r2SCAN run on Ca5MgS6 in C2/m finished: lattice parameter a = 6.885 Å, lattice constant b = 11.93 Å, cell length c = 6.882 Å, theoretical density = 2.600 g/cc, average nearest-neighbour interatomic distance = 2.758 Å, interaxial angle β in the conventional cell = 109.5 deg